First-principles data

the reaction AlH(CH3)2* → Al(CH3)2* + H* on Al/Ir-terminated IrAl(110) precovered with 2.9 CH2CHCH2 per nm², 1.02 nm² cell; rev-vdW-DF2 (remark: this method missed its lab check on clean surfaces' barriers; an earlier saddle may be higher; the clean surface's value is doubtful); transition-state energy relative to that on the clean surface, both referenced to the gas phase 0.92 eV
dissociation of adsorbed SiHCl3 into adsorbed SiHCl2 and adsorbed Cl on the Si-terminated (011) surface of IrSi (b < a < c setting) precovered with 5.1 F per nm², A = 1.57 nm²; optB88-vdW//rev-vdW-DF2 (remark: the same calculation in rev-vdW-DF2 missed its lab check on clean surfaces' barriers; the saddle has no imaginary mode on a rigid slab; the clean surface's value is doubtful; the saddle is mainly another motion than the bond's breaking; it binds differently on the clean surface); transition-state energy relative to that on the clean surface, both referenced to the gas phase 0.84 eV
reaction Ir(EtCp)(chd)* → Ir(chd)* + (EtCp)* on Ir(211) precovered with 1.6 (EtCp) per nm², 1.82 nm² cell, chd: 1,3-cyclohexadiene; optB88-vdW//rev-vdW-DF2 (remark: the same calculation in rev-vdW-DF2 missed its lab check on clean surfaces' barriers; the barrier may be far too high, as the path may not begin at the reactant's lowest pose; it binds differently on the clean surface); transition-state energy relative to that on the clean surface, both referenced to the gas phase 2.68 eV
the reaction N2O* → NO* + N* on Rh(111) precovered with 1.9 (MeCp) per nm², 1.57 nm² cell; rev-vdW-DF2 (remark: this method missed its lab check on clean surfaces' barriers; the clean surface's cell may differ in width); transition-state energy relative to that on the clean surface, both referenced to the gas phase -0.10 eV